DFT results

Crystal & Symmetry & System & Theory & E$_{f}$ [eV] \\
\hline
Ga$_{5}$InP$_{4}$As$_{2}$ & C222 & neutral native gallium interstitial, pure-element reservoirs, 24-atom supercell & PET-MAD-S 1.6 (machine-learned potential) & 2.97 \\